tetragonal NbTi2Sb (space group P4/mmm) was studied in DFT-PBEsol, where its N(E) within ~0.2 eV of EF equals 0.800 states/eV per atom and its average band velocity magnitude at EF equals 3.111 10⁵ m/s. Within DFT-r2SCAN, WMo2Ru3 (space group P-6m2) is found to have a N(E) within ~0.2 eV of EF of 0.835 states/eV per atom. CuCN2 (space group R-3m) was studied in TM, where its N(E) within ~0.2 eV of EF equals 0.491 states/eV per atom and its average band velocity magnitude at EF equals 3.860 10⁵ m/s. tetragonal PtPb4Se2Te3 (space group I4mm) was studied in DFT-PBEsol, where its N(E) within ~0.2 eV of EF equals 0.252 states/eV per atom. cubic Rh2FeGe (space group Fm-3m) (cell parameters taken from FeCo2Ge) was studied in DFT-PBEsol (remark: doubtful), where its N(E) within ~0.2 eV of EF equals 1.191 states/eV per atom. monoclinic NiPd5Ge4 (space group Pm) (+1.5% uniaxial deformation along [100], cell otherwise fixed) was studied in DFT-r2SCAN, where its N(E) within ~0.2 eV of EF equals 0.198 states/eV per atom, its energy relative to the unstrained structure equals 2.039 meV/atom and its uniaxial stress (tension positive) equals 2.662 GPa. Within BEEF-vdW, hexagonal HoSH (space group P-6m2) (cell parameters taken from HoSeH) is found to have a N(E) within ~0.2 eV of EF of 1.918 states/eV per atom, an average band velocity magnitude at EF of 0.534 10⁵ m/s, a near-EF spin polarization of -88.61 % and a maximum site-projected spin moment of 3.683 μB. Within OFR2, orthorhombic Ru2TiTa (space group Pmma) is found to have a N(E) within ~0.2 eV of EF of 0.616 states/eV per atom. hexagonal Mn4C2PSe (space group P-6m2) was studied in vdW-DF-cx, where its N(E) within ~0.2 eV of EF equals 0.629 states/eV per atom, its near-EF spin polarization equals -13.33 % and its maximum site-projected spin moment equals 2.346 μB. Within rMS-RPBEl, orthorhombic Ni2Pt3GeSi4 (space group Amm2) is found to have a N(E) within ~0.2 eV of EF of 0.427 states/eV per atom. Within OFR2, cubic PdNiV6 (space group Pm-3) is found to have a N(E) within ~0.2 eV of EF of 1.478 states/eV per atom. CaIrO3 (space group P6322) (+1.5% biaxial strain in the (0001) plane) was studied in DFT-r2SCAN, where its N(E) within ~0.2 eV of EF equals 0.546 states/eV per atom and its mean in-plane stress (negative in compression) equals 2.620 GPa.